Calculations on CaZrN<sub>2</sub> (R-3m, rhombohedral) with r2SCAN meta-GGA yield an energy separation ΔE to the next valence band of 0.00 eV.
Calculations on AgScSe2 (P212121) with r2SCAN meta-GGA yield an average QTAIM charge of Ag of 0.36 e, an average QTAIM charge of Sc of 1.81 e and an average QTAIM charge of Se of -1.08 e.